Simulation summary

HSE06 hybrid DFT predicts that a defect pair of the O vacancy and a substitutional Al impurity at the Ti site in antiferrodistortive TiSrO3 (charge +2, spin 1/2, on the O site with 4 Sr and 2 Ti at a mean 2.49 Å, about C1 symmetry, nucleus: Sr with 12 O at 2.65 to 2.91 Å, 2.79 Å from the atom with the most spin) (remark: some of the distortion may be the host's own) has a ⁸⁷Sr quadrupole coupling e²Qq/h of -13.4 MHz, a η_EFG of 0.72, a local spin population from Voronoi analysis of -0.005 electrons, a s-orbital spin population in the atom's PAW sphere of -0.003 electrons and a d-orbital spin population in the atom's PAW sphere of -0.003 electrons.